DFT results

Q: What does PET-MAD-S 1.6+D3(BJ) (machine-learned potential) give for Hf4TiSe10 (space group C2/m, No. 12)?
A: The lowest optical phonon at the zone centre (negative if imaginary) is -38.87 cm⁻¹.

Q: What does r²SCAN give for YSc2In2N5 (space group C2/m, No. 12)?
A: The lowest optical phonon at the zone centre (negative if imaginary) is 116.8 cm⁻¹.

Q: What does PET-OMat-S+D3(BJ) (machine-learned potential) give for As4S3Se3 (space group Cm)?
A: The lowest optical phonon at the zone centre (negative if imaginary) is 54.58 cm⁻¹.

Q: What does SevenNet-0+D3(BJ) (machine-learned potential) give for Zn2PI (space group R3m, No. 160)?
A: The lowest optical phonon at the zone centre (negative if imaginary) is 34.97 cm⁻¹.

Q: What does PBE give for PdNiGeSi (space group Pmn2_1, No. 31)?
A: The lowest optical phonon at the zone centre (negative if imaginary) is 93.70 cm⁻¹.

Q: What does SevenNet-0 (machine-learned potential) give for MgHgSeTe (space group R3m)?
A: The lowest optical phonon at the zone centre (negative if imaginary) is 20.91 cm⁻¹.

Task: estimate the SevenNet-l3i5 (machine-learned potential) result for MnFeNi (space group I4mm).
Answer: lowest optical phonon at the zone centre (negative if imaginary) 196.0 cm⁻¹

Task: estimate the PET-OMat-S+D3(BJ) (machine-learned potential) result for Sb6STe8 (space group C2/m, No. 12).
Answer: lowest optical phonon at the zone centre (negative if imaginary) 35.15 cm⁻¹

Q: What does PBEsol give for MgCdZnO3 (space group P3m1, No. 156)?
A: The lowest optical phonon at the zone centre (negative if imaginary) is 46.61 cm⁻¹.

Task: estimate the PET-MAD-S 1.6 (machine-learned potential) result for PdAuSn8 (space group C222, No. 21).
Answer: lowest optical phonon at the zone centre (negative if imaginary) 42.15 cm⁻¹

Q: What does BLYP give for Al2NP (space group P3m1)?
A: The lowest optical phonon at the zone centre (negative if imaginary) is 155.1 cm⁻¹.

Task: estimate the SevenNet-0 (machine-learned potential) result for Co3NiB2 (space group Fmm2, No. 42).
Answer: lowest optical phonon at the zone centre (negative if imaginary) -198.8 cm⁻¹

Task: estimate the MACE-MPA-0 (machine-learned potential) result for CaYAgGe (space group C2/m, No. 12).
Answer: lowest optical phonon at the zone centre (negative if imaginary) 69.39 cm⁻¹

Task: estimate the PET-OMAD-S+D3(BJ) (machine-learned potential) result for Cd2Zn2S3Te (space group P3m1, No. 156).
Answer: lowest optical phonon at the zone centre (negative if imaginary) 27.62 cm⁻¹

Q: What does PET-MAD-S 1.6 (machine-learned potential) give for W3GeSi5 (space group Imm2, No. 44)?
A: The lowest optical phonon at the zone centre (negative if imaginary) is 132.5 cm⁻¹.

Task: estimate the PET-MAD-S 1.6 (machine-learned potential) result for MgCdZn2S4 (space group P3m1, No. 156).
Answer: lowest optical phonon at the zone centre (negative if imaginary) 40.05 cm⁻¹

Q: What does PBE give for Co2Cu (space group I4/mmm, No. 139)?
A: The lowest optical phonon at the zone centre (negative if imaginary) is 164.3 cm⁻¹.

Q: What does MACE-MPA-0+D3(BJ) (machine-learned potential) give for In2TeSe (space group Pmn2_1, No. 31)?
A: The lowest optical phonon at the zone centre (negative if imaginary) is 15.75 cm⁻¹.

Task: estimate the MACE-MPA-0 (machine-learned potential) result for Nb2CrMnP2 (space group Pmn2_1, No. 31).
Answer: lowest optical phonon at the zone centre (negative if imaginary) 136.2 cm⁻¹

Task: estimate the MACE-MPA-0+D3(BJ) (machine-learned potential) result for Y2Bi2Se3Te3 (space group Cm).
Answer: lowest optical phonon at the zone centre (negative if imaginary) 36.12 cm⁻¹

Q: What does PET-OMat-S (machine-learned potential) give for TaNbP4 (space group Cm, No. 8)?
A: The lowest optical phonon at the zone centre (negative if imaginary) is 139.2 cm⁻¹.

Task: estimate the PET-OMat-S (machine-learned potential) result for NiAl5 (space group P2/m).
Answer: lowest optical phonon at the zone centre (negative if imaginary) 93.28 cm⁻¹

Task: estimate the PBE result for W6Cr7 (space group R-3m).
Answer: lowest optical phonon at the zone centre (negative if imaginary) 76.06 cm⁻¹

Q: What does PBE give for BaSrBi (space group Imm2)?
A: The lowest optical phonon at the zone centre (negative if imaginary) is 36.92 cm⁻¹.

Task: estimate the r²SCAN result for CoAuIn2Al2 (space group R-3m, No. 166).
Answer: lowest optical phonon at the zone centre (negative if imaginary) 76.47 cm⁻¹

Q: What does SevenNet-l3i5 (machine-learned potential) give for RuNiSi4 (space group P4/mmm, No. 123) (remark: doubtful: it relaxed to a cell whose proportions differ from the given one's by over 8%)?
A: The lowest optical phonon at the zone centre (negative if imaginary) is 144.3 cm⁻¹.

Q: What does PET-MAD-S 1.6 (machine-learned potential) give for WGeSi (space group I4mm)?
A: The lowest optical phonon at the zone centre (negative if imaginary) is 188.3 cm⁻¹.

Task: estimate the PBE result for Al2AsSb (space group P3m1, No. 156).
Answer: lowest optical phonon at the zone centre (negative if imaginary) 56.37 cm⁻¹

Q: What does PET-OMat-S (machine-learned potential) give for Ga2AlP2As (space group Imm2, No. 44)?
A: The lowest optical phonon at the zone centre (negative if imaginary) is 84.80 cm⁻¹.

Q: What does PBEsol give for Ca2AgZn (space group Amm2)?
A: The lowest optical phonon at the zone centre (negative if imaginary) is 89.19 cm⁻¹.

Task: estimate the PBEsol result for In4GaP5 (space group R3m).
Answer: lowest optical phonon at the zone centre (negative if imaginary) 39.43 cm⁻¹

Q: What does PET-OMAD-S (machine-learned potential) give for NbSiC2 (space group P6_3mc, No. 186)?
A: The lowest optical phonon at the zone centre (negative if imaginary) is 66.80 cm⁻¹.